Compound  Symmetry  System  Functional  Average volume per atom [Å³ per atom]
SnCuO2  Cm  -  LDA  13.7
Ge1 Hf1 Si1 V1  Pmm2  (001) in-plane biaxial strain of +2.4%  PBEsol  16.1
Hf1 O6 Sr2 Ti1  P4/mmm  -  PBE  13.2
zinc-blende AlP  F$\bar{4}$3m  -  PBEsol  20.5